DFT results

When wurtzite-structure GaN containing 16.7 at.% magnesium and 16.7 at.% zirconium relative to total cations ((0001)-oriented film at +2% biaxial strain, single Ga$_{32}$Mg$_8$Zr$_8$N$_{48}$ special quasirandom structure) is calculated with DFT-r2SCAN (remark: not checked against measurements), the static permittivity perpendicular to c (at fixed strain) is 11.31 and the static permittivity along c (at fixed strain) is 14.87.